Ga2PN (space group P4/mmm) (-2.4% (001) biaxial strain) was studied in DFT (r2SCAN), where its strain normal to the (001) plane equals 1.696 %. Within DFT (r2SCAN), TaP (space group I41md) (-1.6% (001) biaxial strain) is found to have a strain normal to the (001) plane of 1.516 %.